First-principles data

single Cl atom on free-standing 1L h-BN with a single B vacancy rimmed by 3 substitutional O atoms | RPBE-D3(0) on r²SCAN+rVV10 geometries (remark: barely checked against measurements) | binding energy (at its deepest site, against the free atom, positive if bound): 0.60 eV | energy relative to ½ Cl2 (at its deepest site): 0.70 eV | energy relative to an adatom on the pristine sheet (at its deepest site): 0.02 eV